Calculated properties

In the lab, bulk Ru (hexagonal, P63/mmc) shows a band gap of 0 eV (a metal, no gap). According to r²SCAN+D3(BJ)-ATM, a (10-11)-oriented Ru surface (6.1 Å film) has a calculated band gap of 0.0 eV.